Calculated properties

Ti₃VC₂Sb₂ (P3m1) by PET-OMAD-S (machine-learned potential) => G_VRH 80.65 GPa, polycrystalline Young's modulus (Hill) 205.2 GPa, C11 241.3 GPa, C12 107.2 GPa, C13 98.40 GPa, C33 260.0 GPa
Fr2Zn2Te3 (C2/m) by PBEsol => G_VRH 8.97 GPa, polycrystalline Young's modulus (Hill) 22.96 GPa, Voigt-Reuss-Hill Poisson ratio ν_VRH 0.280, aggregate compressional wave velocity VP 2.196 km s⁻¹, S-wave velocity of the polycrystalline material 1.213 km s⁻¹
La₃CeCo₂Ni₂N₂ (Fmmm) by SevenNet-l3i5 (machine-learned potential) => G_VRH 27.89 GPa, polycrystalline Young's modulus (Hill) 75.73 GPa, highest Γ-point phonon frequency of the simulation cell 681.1 1/cm, Voigt-Reuss-Hill Poisson ratio ν_VRH 0.357, aggregate compressional wave velocity VP 4.152 km s⁻¹, S-wave velocity of the polycrystalline material 1.955 km s⁻¹
ZrW₂ (P6₃/mmc) by PET-OMat-S (machine-learned potential) => G_VRH 73.14 GPa, polycrystalline Young's modulus (Hill) 195.4 GPa, C11 315.3 GPa, C12 154.7 GPa, C13 134.9 GPa, C33 304.4 GPa
LaAg2Sn (P63/mmc) by MACE-MPA-0 (machine-learned potential) => G_VRH 25.07 GPa, polycrystalline Young's modulus (Hill) 67.20 GPa, C11 103.2 GPa, C12 68.14 GPa, C13 44.73 GPa, C33 109.9 GPa
FeAu₄ (I4/mmm) by PET-OMat-S (machine-learned potential) => G_VRH 19.66 GPa, polycrystalline Young's modulus (Hill) 56.22 GPa, C11 162.1 GPa, C12 114.8 GPa, C13 125.7 GPa, C33 146.3 GPa
SrMn₂F₆ (C2/m) by CHGNet 0.3.0 (machine-learned potential) (remark: not the ground state) => G_VRH 15.03 GPa, polycrystalline Young's modulus (Hill) 39.97 GPa, Voigt-Reuss-Hill Poisson ratio ν_VRH 0.330, aggregate compressional wave velocity VP 4.124 km s⁻¹, S-wave velocity of the polycrystalline material 2.079 km s⁻¹, θD from the mean sound velocity 272.5 K
TiSnGe₂O₈ (Immm) by rigid-ion Morse (force field) => G_VRH 139.7 GPa, polycrystalline Young's modulus (Hill) 353.2 GPa, highest Γ-point phonon frequency of the simulation cell 943.5 1/cm, formation energy referenced to the Cmmm phases of SnGeO₄ and TiGeO₄ 5.145 meV atom⁻¹, Voigt-Reuss-Hill Poisson ratio ν_VRH 0.264, aggregate compressional wave velocity VP 8.581 km s⁻¹
Cs₄MgP₂ (R-3m) by PET-OMAD-S+D3(BJ) (machine-learned potential) => G_VRH 6.29 GPa, polycrystalline Young's modulus (Hill) 16.63 GPa, C11 25.50 GPa, C12 10.51 GPa, C13 9.04 GPa, C33 31.61 GPa
Co₂Pt₃ (I4/mmm) by MEAM (force field) => G_VRH 80.57 GPa, polycrystalline Young's modulus (Hill) 217.2 GPa, C11 370.0 GPa, C12 195.4 GPa, C13 192.0 GPa, C33 276.1 GPa
Rb₃SF (Pm-3m) by HSE06 => G_VRH 12.15 GPa, polycrystalline Young's modulus (Hill) 30.71 GPa, C11 50.10 GPa, C12 7.37 GPa, C44 8.18 GPa, Voigt-Reuss-Hill Poisson ratio ν_VRH 0.263
Hf2ZrCo (Cmc21) by SevenNet-l3i5 (machine-learned potential) => G_VRH 24.10 GPa, polycrystalline Young's modulus (Hill) 67.54 GPa, highest Γ-point phonon frequency of the simulation cell 175.6 1/cm, formation energy referenced to the Cmcm phases of Zr₃Co and Hf₃Co 2.294 meV atom⁻¹, Voigt-Reuss-Hill Poisson ratio ν_VRH 0.401, aggregate compressional wave velocity VP 3.674 km s⁻¹
RuPtO₄ (P2₁/c) by MACE-MPA-0 (machine-learned potential) => G_VRH 59.83 GPa, polycrystalline Young's modulus (Hill) 163.0 GPa, Voigt-Reuss-Hill Poisson ratio ν_VRH 0.362, aggregate compressional wave velocity VP 5.564 km s⁻¹, S-wave velocity of the polycrystalline material 2.587 km s⁻¹, θD from the mean sound velocity 388.3 K
Y₄Ru₃Ni (I4/mmm) by PET-OMat-S (machine-learned potential) => G_VRH 40.25 GPa, polycrystalline Young's modulus (Hill) 106.7 GPa, C11 156.8 GPa, C12 88.41 GPa, C13 63.63 GPa, C33 173.8 GPa
CaSn₂Te₃ (P-3m1) by MACE-MPA-0 (machine-learned potential) => G_VRH 21.10 GPa, polycrystalline Young's modulus (Hill) 53.28 GPa, C11 62.95 GPa, C12 18.81 GPa, C13 28.57 GPa, C33 59.58 GPa
TaNbC (P3m1) by PET-OMAD-S (machine-learned potential) => G_VRH 89.11 GPa, polycrystalline Young's modulus (Hill) 234.2 GPa, C11 384.8 GPa, C12 109.5 GPa, C13 132.0 GPa, C33 372.9 GPa